β-NiC2O4, Ni-site Cu (Cu_Ni), 1 in every 4 substituted / r2SCAN (remark: not the ground state; doubtful) / highest spin moment of any atom 1.702 Bohr magnetons